Simulation summary

| Crystal | Space group | Case | Method | Minimum optical phonon frequency ω_min at the Γ point (imaginary modes negative) [cm-1] |
|---|---|---|---|---|
| ScRhNiIn | #216 | - | HSE | 128.7 |
| Hf2Ge | #140 | -3% biaxial strain parallel to (001) | PET-OMat-S (machine-learned potential) | 85.49 |
| Cd4MgHgSe5Te | #8 | - | r²SCAN | 22.12 |
| TiNi4Ga | #65 | - | SevenNet-0 (machine-learned potential) | -101.2 |
| Ga3Al2AsN2P2 | #8 | - | PET-OMAD-S (machine-learned potential) | 75.81 |
| Zr4AgCu | #123 | - | GGA-PBEsol | 79.69 |
| LiHg2BSe4 | I-4 | -3% biaxial strain in the (001) plane | HSE | 32.25 |
| ordered Sn0.6Si0.4 | #44 | under uniaxial strain of +1% in the [010] direction, other dimensions fixed | SevenNet-l3i5 (machine-learned potential) | 34.57 |